DFT results

## Ba3ScTi2O8 (space group P-3m1, trigonal)
r2SCAN+U results
mean atomic volume: 15.9 Å3/atom

## Sr2MgPt2In3 (space group Cm, monoclinic)
DFT (r2SCAN) results
plasma frequency ωp: 3.73 eV
root mean square (RMS) electron velocity on the Fermi surface: 5.70 ×10⁵ m/s
ρλ: 21.2 ×10⁻¹⁶ Ω m²
smallest principal plasma frequency: 3.06 eV
maximum plasma frequency: 4.37 eV
product of resistivity and electron mean free path along the most favourable axis: 15.6 ×10⁻¹⁶ Ω m²

## BaMg2Ag4Zn (space group R-3m, rhombohedral)
DFT (r2SCAN) results
Ba 5d contribution to N(EF) in states per eV per Ba atom: 1.01
Ag 4d contribution to N(EF) in states per eV per Ag atom: 0.030
Zn 3d contribution to N(EF) in states per eV per Zn atom: 0.004

## La2Ru2Si2B (space group C2/m, monoclinic)
DFT (r2SCAN) results
ε″ (interband, 3 eV): 14
ε″ (interband, 5 eV): 8.9

## La2Ir2CuSi3 (space group Amm2, orthorhombic)
DFT (r2SCAN) results
remark: metallic, and in good metals electrons carry most of the heat
bulk modulus divided by modulus of rigidity: 1.60
P-wave velocity VP: 5.18 km/s
transverse sound velocity: 3.03 km/s
average speed of sound: 3.36 km/s
Debye temperature (ΘD): 376 K
minimum lattice thermal conductivity: 0.88 W/(m K)

## GaGeSbSe (space group P3m1, trigonal)
r2SCAN+rVV10 results
n-type DOS effective mass: 0.18 mₑ
effective conduction band density of states (300 K): 2e+18 cm⁻³
energy difference between the first and second conduction bands: 1.36 eV
mh*: 0.28 mₑ
mdh*: 0.99 mₑ
effective density of states at the valence band edge at room temperature: 2.5e+19 cm⁻³

## Ac5TlAl5 (space group P-6m2, hexagonal)
DFT (r2SCAN) results
avg. Bader charge (Ac): 1.15 e
avg. Bader charge (Tl): -1.87 e
avg. Bader charge (Al): -0.78 e

## TlUH2Br8 (space group P-1, triclinic)
hybrid DFT (HSE06) results
calculated direct band gap: 2.70 eV

## CePdSn (space group Pnma, orthorhombic)
DFT (r2SCAN) results
C11: 117 GPa
C12: 47.0 GPa
C13: 57.6 GPa
C22: 139 GPa
C23: 79.0 GPa
C33: 124 GPa

## KMgSb (space group P4/nmm, tetragonal)
r2SCAN+rVV10 results
electron effective mass: 0.32 mₑ

## Zr2Co3Si5 (space group Ibam, orthorhombic)
DFT (r2SCAN) results
ΔEf: -0.70 eV per atom

## stannite CuZn2InS4
DFT (r2SCAN) results
bulk elastic modulus: 76 GPa

## diiron silicide (space group P4/mmm, tetragonal)
DFT (r2SCAN) results
magnetic moment per atom: 0.00 μ_B/atom

## SrLaNi2Sn4 (space group Amm2, orthorhombic)
DFT (r2SCAN) results
ε″ (interband, 3 eV): 14
ε″ (interband, 5 eV): 8.2

## TiRu3P2 (space group Pmc21)
DFT (r2SCAN) results
DOS at the Fermi level: 0.27 per eV per atom

## ZnInGaTe2Se2 (space group C2, monoclinic)
r2SCAN+rVV10 results
magnitude of CQ(In): 47.6 MHz
maximum indium nuclear quadrupole resonance (NQR) frequency: 7.87 MHz
electric field gradient Vzz at Ga: 1.07 ×10²¹ V/m²
EFG asymmetry (Ga): 0.60
magnitude of CQ(Ga): 4.42 MHz
maximum gallium nuclear quadrupole resonance (NQR) frequency: 2.34 MHz